## NbCrPt₁₄ in P1̄
GGA-PBEsol results
N(E) within ~0.4 eV of E_F: 1.035 states/eV per atom
DOS spin polarization near E_F: 16.28 %
highest spin magnetic moment among all atomic sites: 2.212 Bohr magnetons
mixing enthalpy with respect to C2/m NbPt₇ and C2/m CrPt₇: 2.142 meV atom⁻¹

## V₅RhPt₄ in P4/mmm
r²SCAN+SOC results
N(E) within ~0.4 eV of E_F: 0.797 states/eV per atom

## TiNb2Mo4Al in R-3m
SOGGA results
N(E) within ~0.4 eV of E_F: 0.959 states/eV per atom

## TiNb3C2As2 in P3m1
EV93 results
N(E) within ~0.4 eV of E_F: 0.312 states/eV per atom

## LaCuIn in P31m, Pb incorporated on the In sublattice (Pb_In), 1/9 substitution
GGA-PBEsol results
N(E) within ~0.4 eV of E_F: 0.643 states/eV per atom

## PtPd8Sn2 in Immm
HISS results
N(E) within ~0.4 eV of E_F: 0.332 states/eV per atom

## Hf₂TiRh₂NiAl₃ in Amm2, neutral Rh-site vacancy (V_Rh), 27-atom simulation cell
HSE results
N(E) within ~0.4 eV of E_F: 0.363 states/eV per atom

## Fe₆CoPt in P4/mmm
LDA results
N(E) within ~0.4 eV of E_F: 0.811 states/eV per atom
DOS spin polarization near E_F: -41.98 %
highest spin magnetic moment among all atomic sites: 2.727 Bohr magnetons

## Zr₅Ti₃N₈ in Cmm2, Hf incorporated on the Zr sublattice (Hf_Zr) (site 1 of 4), 1/10 substitution
r²SCAN results
N(E) within ~0.4 eV of E_F: 0.374 states/eV per atom

## Ag₉Cu₉Al₁₇In in R3m
GGA-PBEsol results
N(E) within ~0.4 eV of E_F: 0.304 states/eV per atom

## Ti4Nb4Si5Ge3 in Pm, Pb substituting for Si (site 3 of 5), 1 in 10
r²SCAN+SOC results
N(E) within ~0.4 eV of E_F: 0.514 states/eV per atom

## Mn5Si3-type Y₅Si₃, Ta incorporated on the Y sublattice (Ta_Y) (15-fold site), 1/20 substitution
r²SCAN+SOC results
N(E) within ~0.4 eV of E_F: 0.580 states/eV per atom

## Mg₂YCu₉ in C2/m, neutral Mg-site vacancy (V_Mg), 36-atom simulation cell
r²SCAN+SOC results
N(E) within ~0.4 eV of E_F: 0.407 states/eV per atom

## Sr₂Au₃Al₆ in P31m, Ca incorporated on the Sr sublattice (Ca_Sr), 1/6 substitution
AM05 results
N(E) within ~0.4 eV of E_F: 0.415 states/eV per atom

## Hf2ZrNi in P4/mmm, Au substituting for Ni, 1 in 8
GGA-PBEsol results
N(E) within ~0.4 eV of E_F: 0.895 states/eV per atom

## YZnAl in P6̄2m
PBEsol+SOC results
N(E) within ~0.4 eV of E_F: 0.476 states/eV per atom

## ScTe2 in C2/m
r²SCAN results
N(E) within ~0.4 eV of E_F: 0.330 states/eV per atom

## Sn₆Te₅ in C2/m
GGA-PBEsol results
N(E) within ~0.4 eV of E_F: 0.389 states/eV per atom

## HfSnS2Te2 in Imma
rev-vdW-DF2 results
N(E) within ~0.4 eV of E_F: 0.332 states/eV per atom

## LaAg4Sn in F-43m
r²SCAN results
N(E) within ~0.4 eV of E_F: 0.511 states/eV per atom

## SrPt5Sb in P-1, neutral Sb-on-Pt antisite (site 2 of 5), 42-atom cell
HSE results
N(E) within ~0.4 eV of E_F: 0.438 states/eV per atom

## Ti₂GeN in R3̄m, Ga incorporated on the Ge sublattice (Ga_Ge), 1/7 substitution
r²SCAN+SOC results
N(E) within ~0.4 eV of E_F: 0.619 states/eV per atom

## ZrSiGe in Pm
r²SCAN+SOC results
N(E) within ~0.4 eV of E_F: 0.285 states/eV per atom
mixing enthalpy with respect to Cmcm ZrSi₂ and Cmcm ZrGe₂: 16.03 meV atom⁻¹

## Ti₅ReMo₂ in Pmm2
LDA results
N(E) within ~0.4 eV of E_F: 1.402 states/eV per atom